Formula	Space group	System	Method	Remark	E$_{em}$^vert (h⁺ capture, initial q = +5) [eV]	Vertical absorption energy for exciting a valence band electron to the defect at charge +6 [eV]
monoclinic HfO2	P21/c	Se on O's site, on the O site with 3 Hf neighbours at a mean 2.08 Å, net spin 0 μB at charge +6 and 1 μB at charge +5, in a metastable form at charge +5	HISS	it has rearranged away from the named sites; one charge is never the lowest (negative U); an unsure charge correction; the host also self-traps holes; such values missed their lab check	0.13	4.02